chalcopyrite InGaP2 (space group I-42d) by PBEsol on HSE06 bands + SOC => orientation-averaged electron mobility at 300 K 3259 cm²/(V s), electron mobility (⊥ c, 300 K) 3286 cm²/(V s), c-axis component of the electron mobility tensor at 300 K 3205 cm²/(V s), direction-averaged hole drift mobility at 300 K 188.0 cm²/(V s), μh (⊥ c, 300 K) 185.1 cm²/(V s), c-axis hole mobility at 300 K 193.7 cm²/(V s); vs measured: Ga0.5In0.5P (alloy, F-43m): electron mobility = 3000 cm²/(V s) (2e+15 carriers per cm³, 300 K, n-type, undoped), electron mobility = 3000 cm²/(V s) (2e+15 carriers per cm³, 300 K, undoped, n-type), hole mobility = 40 cm²/(V s) (1e+18 carriers per cm³, 300 K, p-type, Zn-doped)
cubic AlPdZrLi (space group F-43m) by PBEsol on HSE06 bands + SOC => orientation-averaged electron mobility at 300 K 70.19 cm²/(V s), direction-averaged hole drift mobility at 300 K 77.45 cm²/(V s)
hexagonal IrCsS2 (space group P63/mmc) by PBEsol on HSE06 bands + SOC => orientation-averaged electron mobility at 300 K 109.3 cm²/(V s), electron mobility (⊥ c, 300 K) 134.5 cm²/(V s), c-axis component of the electron mobility tensor at 300 K 58.84 cm²/(V s), direction-averaged hole drift mobility at 300 K 18.26 cm²/(V s), μh (⊥ c, 300 K) 24.49 cm²/(V s), c-axis hole mobility at 300 K 5.787 cm²/(V s)
rhombohedral Sb2S2Se (space group R3m) by PBEsol on HSE06 bands + SOC => orientation-averaged electron mobility at 300 K 290.3 cm²/(V s), electron mobility (⊥ c, 300 K) 348.5 cm²/(V s), c-axis component of the electron mobility tensor at 300 K 174.0 cm²/(V s), direction-averaged hole drift mobility at 300 K 129.7 cm²/(V s), μh (⊥ c, 300 K) 132.4 cm²/(V s), c-axis hole mobility at 300 K 124.4 cm²/(V s)
wurtzite indium phosphide, biaxially strained by -3% in the (10-10) plane by PBEsol on HSE06 bands + SOC => orientation-averaged electron mobility at 300 K 1089 cm²/(V s), mean μe in the strained plane at 300 K 951.8 cm²/(V s), mobility of electrons along the normal to the strained plane at T = 300 K 1364 cm²/(V s), direction-averaged hole drift mobility at 300 K 269.8 cm²/(V s), mean μp within the strained plane at T = 300 K 348.1 cm²/(V s), μh (300 K, perpendicular to the strained plane) 113.2 cm²/(V s); vs measured: InP (phase not stated): hole mobility = 150 cm²/(V s) (high-purity, undoped); unstrained InP (sphalerite, F-43m): electron mobility = 4600 cm²/(V s) (298 K)
tetragonal ordered Sn0.125Si0.875 (space group I-42m), biaxially strained by -1% in the (001) plane by PBEsol on HSE06 bands + SOC (remark: doubtful) => orientation-averaged electron mobility at 300 K 1734 cm²/(V s), mean μe in the strained plane at 300 K 1444 cm²/(V s), mobility of electrons along the normal to the strained plane at T = 300 K 2313 cm²/(V s), direction-averaged hole drift mobility at 300 K 2255 cm²/(V s), mean μp within the strained plane at T = 300 K 2289 cm²/(V s), μh (300 K, perpendicular to the strained plane) 2186 cm²/(V s)
zinc telluride, +2.4% [001] uniaxial strain by PBEsol on HSE06 bands + SOC => orientation-averaged electron mobility at 300 K 1217 cm²/(V s), electron mobility along the stress direction at 300 K 1214 cm²/(V s), average electron mobility perpendicular to the stress at 300 K 1219 cm²/(V s), direction-averaged hole drift mobility at 300 K 180.7 cm²/(V s), 300 K mobility of holes in the loading direction 140.7 cm²/(V s), μp (⊥ stress, avg., 300 K) 200.7 cm²/(V s); vs measured: ZnTe (F-43m): hole mobility = 0.01 m²/(V s), or 100 cm²/(V s) (300 K, p-type); unstrained ZnTe (zincblende, F-43m): electron mobility = 340 cm²/(V s) (300 K)
wurtzite zinc sulfide, -4.5% [1-100] uniaxial strain by PBEsol on HSE06 bands + SOC => orientation-averaged electron mobility at 300 K 450.6 cm²/(V s), electron mobility along the stress direction at 300 K 411.7 cm²/(V s), average electron mobility perpendicular to the stress at 300 K 470.1 cm²/(V s), direction-averaged hole drift mobility at 300 K 66.74 cm²/(V s), 300 K mobility of holes in the loading direction 128.1 cm²/(V s), μp (⊥ stress, avg., 300 K) 36.08 cm²/(V s); vs measured: ZnS (cubic, -43m, F-43m): electron mobility = 165 cm²/(V s) (300 K, undoped); unstrained ZnS (phase not stated): hole mobility = 10 cm²/(V s) (single crystal, 300 K)